formula, space group, system, functional, remark, result
OH-terminated m-ZrO2(-111) (4.5 bridging OH nm⁻²), -, "surface Zr atom (bonded to 6 O, and to N of the adsorbate; 1.5 Å below the adsorbate-free surface's top heavy atom) beside intact adsorbed trisilylamine, at a coverage of 0.75/nm²", r²SCAN+rVV10, -, smallest bond length d(Zr–O) 2.05 angstrom; largest bond length d(Zr–O) 2.32 angstrom; d(Zr–N_ads) 2.50 angstrom
clean anatase TiO2(101), -, "Ta atom (in C8H24N4Ta; bonded to 4 N, and to 3 O of the surface) of the adsorbed product of the step Ta(NMe2)5 → Ta(NMe2)4* + NMe2*, at a coverage of 0.86/nm²", r²SCAN ΔSCF on r²SCAN+rVV10 geometries, "its lab check passed, but had no case like this; its calibration, in a metal, may not carry over; the product may have lower forms; less sure for a transition metal in a compound", "Ta 4f7/2 core-level binding energy (CLBE, from the surface's pre-adsorption vacuum level, aligned to one measured peak) 31.56 eV"
rutile GeO2, P42/mnm, "Zn on Ge's site, charge -1, spin 1/2, about D2h symmetry, nucleus: Ge with 6 O at 1.87 to 1.92 Å, 3.42 Å from the atom with the most spin, mean of 4 alike", r²SCAN on HSE06 geometries, the isotropic part lacks core polarization, isotropic hyperfine coupling A_iso of the ⁷³Ge nucleus 3.44 MHz; b(⁷³Ge) (hyperfine tensor with A∥ = a + 2b) -0.15 MHz
the gas-phase dissociative electron attachment e⁻ + GaCl2(NiPr2) → GaCl2⁻ + NiPr2, -, -, B2GP-PLYP-D3(BJ)//ωB97X-D3(BJ), not checked against measurements, thermochemical threshold at 0 K 0.24 eV